DFT results

1. Fe2Pt5Ge (Pbam, no. 55), Al on the Ge site (Al_{Ge}), on 1 of 4 sublattice sites: HSE12s mean density of states in a window of roughly ±0.4 eV centred on EF 0.185 states/eV per atom, total magnetic moment per cell 0.002 Bohr magnetons, max. atomic spin moment ms 3.674 Bohr magnetons
2. Pt5ZnAs (P4/mmm, no. 123), neutral antisite Zn on the As sublattice (Zn_{As}), 28-atom supercell, referenced to the pure elements: r2SCAN E_f 0.8 eV
3. In3Ga2AlP4Sb2 (Cm, no. 8): PBEsol atomic volume 26 Å³ per atom
4. Nb2Mo3 (R-3m, no. 166): r2SCAN lattice parameter a 4.526 Å, unit-cell parameter c 13.95 Å